Computed values

Formula  Symmetry  Functional  Perceptual lightness L*  Color coordinate a*  CIELAB b*  C*
Ga₂Cu₄La₃  C2/m  DFT (r2SCAN)  81  -1  9  9
AuPt₃As₈  R3̄  DFT (r2SCAN)  78  0.00  0.00  0.00
ScPtGa5  P4/mmm  DFT (r2SCAN)  82  -2  2  3
Ni₃Sc₅  P6₃/mcm  DFT (r2SCAN)  78  -3  -1  3